- H-terminated Ge(001)-(2×1) except at the reaction site, reaction GeH2* → Ge* + H2(g) (elimination from an adsorbed fragment; the group's H leaves with one of its own H atoms) bridging neighbouring atoms of two dimers in one row (Ge and Ge), 2.56 nm² cell: r2SCAN+rVV10 (remark: not checked against measurements) activation barrier 1.60 eV, barrier for the back reaction of the adsorbed products 1.05 eV
- Si(100)-(2×1) with 0.5 ML OH and 0.5 ML H, one of each per dimer, every OH on the same side of the dimer row, reaction O-H* + O-Si(SiCl3)Cl2* → (O)2Si(SiCl3)Cl* + HCl (later ligand exchange; following O-H* + Si2Cl6 → O-Si(SiCl3)Cl2* + HCl; the grafted Si is bonded to one O of the surface; SiCl3 = trichlorosilyl), 1.18 nm² cell: ωB97M-V//r2SCAN+rVV10 (remark: r2SCAN+rVV10 missed its lab check on barriers; may be largely strain) activation energy (largest minimum-to-saddle rise) 1.06 eV, backward barrier, largest climb from a minimum to a saddle 0.39 eV
- β-Si3N4(0001) with 6.0 F and 6.0 NH per nm², etch step (*N)2SiF2 + HCl(g) → (*N)SiClF2 + *NH (HCl breaking the Si-N back bond; once the site has reacted with 1 HF; the site also has a dative bond to *NH2), 1.50 nm² cell: RPBE//r2SCAN+rVV10 (remark: r2SCAN+rVV10 missed its lab check on barriers) ΔE‡ relative to the adsorbed reactants 2.90 eV, transition-state energy relative to the separated reactants 2.87 eV
- H-terminated Ge(001)-(2×1) except at the reaction site, reaction Br* + H* → HBr(g) (recombinative desorption) at the two atoms of one dimer (Ge-Br and Sn-H), 2.56 nm² cell: HSE06-D3(BJ)//r2SCAN+rVV10 with a ωB97M-V cluster correction (remark: r2SCAN+rVV10 missed its lab check on barriers; no saddle was found) activation barrier 2.01 eV
- hydroxylated β-Ga2O3(010) with 5.8 terminal and 5.8 bridging OH/nm², reaction O-H* + ZrCp(NMe2)3 → O-Zr(C5H5)(NMe2)2* + HNMe2 (first ligand exchange), 1.37 nm² cell: RPBE//r2SCAN+rVV10 (remark: r2SCAN+rVV10 missed its lab check on barriers; a barrierless path may exist; a lower path may exist) forward reaction barrier from the adsorbed state 1.02 eV, transition-state energy relative to the separated reactants 1.46 eV, barrier for the back reaction of the adsorbed products 0.52 eV
- α-cristobalite SiO2(101) with 4.9 single silanols per nm², reaction O-AlMe2* + O3 → O-AlMe(OOOMe)* (oxidant's insertion; following O-H* + AlMe3 → O-AlMe2* + CH4; the grafted Al is bonded to one O and one OH of the surface), 1.63 nm² cell: rev-vdW-DF2//r2SCAN+rVV10 (remark: not checked against measurements; a barrierless path may exist; a lower path may exist; one determinant describes ozone poorly; the surface has already gained unpaired spins) forward reaction barrier from the adsorbed state 0.04 eV, overall energy barrier (largest rise from any state to a later one) 0.04 eV
- clean Si0.5Ge0.5(001)-(2×1) surface, pseudomorphically strained to Si (−2.0% strain), reaction Si2H6(g) → Si2H5* + H* (dissociative adsorption; Si2H5 goes to the Ge atom and H to the Si atom) at the two atoms of one dimer (bare Si and bare Ge), 2.36 nm² cell: HSE06-D3(BJ)//r2SCAN+rVV10 (remark: r2SCAN+rVV10 missed its lab check on barriers; one random arrangement of the alloy) forward reaction barrier from the adsorbed state 0.30 eV, transition-state energy relative to the separated reactants -0.49 eV, barrier for the reverse reaction 1.84 eV, overall energy barrier (largest rise from any state to a later one) 0.30 eV
- hydrogen-terminated InN(0001) surface, reaction NH2(g) + H* → NH3(g) (abstraction by a radical) at a surface In atom, H on three top atoms in four, 1.30 nm² cell: r2SCAN+rVV10 (remark: this method missed its lab check on barriers; no saddle was found) activation energy from the start of the reaction path 0.00 eV
- bare MgO film surface, (100) orientation, reaction Si2Cl6 → SiCl3* + SiCl3* (dissociative adsorption; SiCl3 = trichlorosilyl), 1.41 nm² cell: ωB97M-V//r2SCAN+rVV10 (remark: r2SCAN+rVV10 missed its lab check on barriers) activation energy from the start of the reaction path 0.72 eV, transition-state energy relative to the separated reactants 0.15 eV, reverse barrier (from the adsorbed state) 2.04 eV, overall energy barrier (largest rise from any state to a later one) 0.72 eV
- H-covered diamond(110), reaction H(g) + H* → H2(g) (abstraction by a radical) at a surface C atom, 1.07 nm² cell: ωB97M-V//r2SCAN+rVV10 (remark: r2SCAN+rVV10 missed its lab check on barriers) forward reaction barrier from the adsorbed state 0.13 eV, transition-state energy relative to the separated reactants 0.23 eV, barrier for the back reaction of the adsorbed products 0.55 eV, effective energy barrier including the desorption step (largest climb from any state to any later state) 0.23 eV
- otherwise uncovered (10-10) surface of AlN, reaction H2O(g) + H* → OH* + H2(g) (exchange with a surface group; the molecule's H atom bonds to the surface group's H atom, and the rest of the molecule stays on the surface) at a surface Al atom, 1.23 nm² cell: ωB97M-V//r2SCAN+rVV10 (remark: not checked against measurements) forward reaction barrier from the adsorbed state 0.58 eV, transition-state energy relative to the separated reactants -0.94 eV, barrier for the back reaction of the adsorbed products 0.45 eV
- GaN(10-10) surface with every top-layer Ga capped by one NH2 and every top-layer N capped by one H, reaction NH2* + N2H4 → NHNH2* + NH3 (surface group's replacement), 0.99 nm² cell: ωB97M-V//r2SCAN+rVV10 (remark: not checked against measurements; a lower path may exist) forward reaction barrier from the adsorbed state 1.90 eV, transition-state energy relative to the separated reactants 1.35 eV, barrier for the back reaction of the adsorbed products 1.75 eV